Formula	Symmetry	Functional	Result	observed
monoclinic C₁₄H₈Cu₂N₆O	C2/c	r²SCAN+rVV10 shifted to the HSE06 gap	static refractive index n(0) 1.96; electronic part of the relative permittivity (ε_el) 3.82; n at 589 nm 2.06; optical birefringence (λ → ∞) 0.264; birefringence at a wavelength of 589 nm 0.333; threshold energy for direct absorption of 1 per micrometer 1.97 eV	-
tetragonal AlNaPo₂	I4/mcm	r²SCAN shifted to the HSE06 gap+SOC	static refractive index n(0) 3.05; electronic part of the relative permittivity (ε_el) 9.32; n at 589 nm 3.96; optical birefringence (λ → ∞) 0.361; birefringence at a wavelength of 589 nm 0.802; threshold energy for direct absorption of 1 per micrometer 1.31 eV	-
tetragonal lutetium oxyiodide (LuOI)	P4/nmm	r²SCAN shifted to the HSE06 gap+SOC	static refractive index n(0) 2.17; electronic part of the relative permittivity (ε_el) 4.71; n at 589 nm 2.24; optical birefringence (λ → ∞) 0.136; birefringence at a wavelength of 589 nm 0.156; V-number 26	-
δ-gallium selenide	-	r²SCAN+rVV10 shifted to the HSE06 gap	static refractive index n(0) 2.67; electronic part of the relative permittivity (ε_el) 7.14; n at 589 nm 2.90; optical birefringence (λ → ∞) 0.052; birefringence at a wavelength of 589 nm 0.033; threshold energy for direct absorption of 1 per micrometer 2.12 eV	GaSe (hexagonal, P-6m2): size of the birefringence = 0.34 (approximate); GaSe (phase not stated): refractive index = 2.75 (single crystal, at 1547 nm), electronic permittivity = 6.55